{"compound": "lonsdaleite (C)", "system": "substitutional As (As(C)), 1 in 48", "method": "PBEsol", "substitution energy [eV]": 9.5}
{"compound": "O3SnSr", "space_group": "Imma, no. 74", "system": "Cl substituting for O (Cl(O)) (3-fold site), 1 in 24", "method": "PBEsol", "remark": "doubtful: it includes the strain energy of another functional's geometry", "substitution energy [eV]": 3.2}
{"compound": "NRu2Zr4", "space_group": "Fd-3m, no. 227", "system": "Hf substituting for Zr (Hf(Zr)) (6-fold site), 1 in 16", "method": "PBEsol", "substitution energy [eV]": -0.3}
{"compound": "C3Si2Sn", "space_group": "Imm2, no. 44", "system": "B substituting for C (B(C)) (4-fold site), 1 in 15", "method": "PBE", "substitution energy [eV]": 1.2}
{"compound": "Co2Si2Zr", "space_group": "I4/mmm, no. 139", "system": "Al substituting for Si (Al(Si)), 1 in 10", "method": "PBE", "remark": "doubtful: it includes the strain energy of another functional's geometry", "substitution energy [eV]": 1.1}
{"compound": "Cu2SeTe", "space_group": "Pmm2, no. 25", "system": "Ag substituting for Cu (Ag(Cu)) (8-fold site), 1 in 16", "method": "MACE-MPA-0 (machine-learned potential)", "remark": "doubtful: it includes the strain energy of another functional's geometry", "substitution energy [eV]": 0.3}
{"compound": "AlGaInP3", "space_group": "P3m1, no. 156", "system": "Ge substituting for In (Ge(In)), 1 in 4", "method": "PBEsol", "remark": "doubtful: it includes the strain energy of another functional's geometry", "substitution energy [eV]": 1.0}
{"compound": "Al2O8SnZn3", "space_group": "Cm, no. 8", "system": "Si substituting for Al (Si(Al)) (site 2 of 2), 1 in 4", "method": "SevenNet-l3i5 (machine-learned potential)", "substitution energy [eV]": 2.0}